Calculations on CuGaO6Ti2 [No. 146] (uniaxial strain ε = -0.8% along [1-100]) with SevenNet-0 (machine-learned potential) yield an energy relative to the unstrained cell of 0.384 meV/atom and a uniaxial stress, positive in tension of -1.447 GPa.